DFT-r2SCAN gives orthorhombic TlPb₂IrO₈ [Cmmm] a computed electronic band gap Eg with SOC included of 0.00 eV.
r2SCAN+rVV10 predicts that tetragonal LaYAu₂Bi₄ [P4mm] has an occupation n_5d per Au atom of 9.7, a barycentre of the filled part of the Au 5d band referenced to the Fermi energy of -4.75 eV, an occupation n_6s per Bi atom of 1.8, a barycentre of the filled part of the Bi 6s band referenced to the Fermi energy of -11.05 eV, an occupation n_6p per Bi atom of 3.4 and a barycentre of the filled part of the Bi 6p band referenced to the Fermi energy of -2.81 eV.